Q: What does DFT (r2SCAN) give for LaZr₄N₆ in Cmcm, #63?
A: The nearest neighbours (Zr–N) is 2.07 Å and the nearest neighbours (La–N) is 2.46 Å.